First-principles data

HSE06 + transition-state theory with a kT/h prefactor predicts that a Ga dangling bond (backed by three N) near the interface of SiO2 on the polar faces of GaN (0.7 Å into the GaN from interface 1, the Ga face, (0001), of GaN against SiO2, total charge 0, reaction: among the atoms of Ga-F + H2O, a step that breaks Ga-O, Ga-F and O-H and forms Ga-O, Ga-O and F-H) (remark: one path at one site in one model; a more direct path may be much lower; an end point may not be fully relaxed; may include a change elsewhere in the stack; not checked against measurements) has a log10 kf (kf in s⁻¹, ZPE-corrected) at 125 °C of -4.9 and a log10 kf (kf in s⁻¹, ZPE-corrected) at 400 °C of 2.6.

HISS + transition-state theory with a kT/h prefactor predicts that the •Si≡O3 defect near the interface of SiO2 on Si-strained Si0.75Ge0.25(001) (3.6 Å into the amorphous SiO2 from interface 2, total charge 0, reaction: Si-H + NH3 → Si-NH2 + H2) (remark: one path at one site in one model; an end point may not be fully relaxed; the reactants have a lower arrangement; not checked against measurements) has a log10 kf (kf in s⁻¹, ZPE-corrected) at 125 °C of -4.7 and a log10 kf (kf in s⁻¹, ZPE-corrected) at 400 °C of 2.7.

HISS + transition-state theory with a kT/h prefactor predicts that an O dangling bond (backed by one Si) near the interface of SiO2 on the polar faces of 4H-SiC (3.3 Å into the amorphous SiO2 from interface 1, the Si face, (0001), of 4H-SiC against SiO2, total charge +1, reaction: among the atoms of O-H + H on an anion, a step that breaks Si-C, O-H and O-H and forms C-H and O-H) (remark: one path at one site in one model; a more direct path may be much lower; an end point may not be fully relaxed; more than one step, with one saddle converged; the same calculation in HSE06 missed its lab check) has a log10 kf (kf in s⁻¹, ZPE-corrected) at 125 °C of -5.1, a log10 kf (kf in s⁻¹, ZPE-corrected) at 400 °C of 2.5, a common logarithm of the zero-point-corrected back-reaction rate in s⁻¹ at 125 °C of -18.4 and a common logarithm of the zero-point-corrected back-reaction rate in s⁻¹ at 400 °C of -5.4.

HISS + transition-state theory with a kT/h prefactor predicts that a near-interface Si dangling bond with three N back-bonds at Si3N4 on both polar faces of Al0.25Ga0.75N (1.0 Å into the amorphous Si3N4 from interface 2, the N face, (000-1), of Al0.25Ga0.75N against Si3N4, total charge 0, reaction: Si-H + HF → Si-F + H2) (remark: one path at one site in one model; not checked against measurements) has a log10 kf (kf in s⁻¹, ZPE-corrected) at 125 °C of -12.0, a log10 kf (kf in s⁻¹, ZPE-corrected) at 400 °C of -1.6, a common logarithm of the zero-point-corrected back-reaction rate in s⁻¹ at 125 °C of -11.5 and a common logarithm of the zero-point-corrected back-reaction rate in s⁻¹ at 400 °C of -1.3.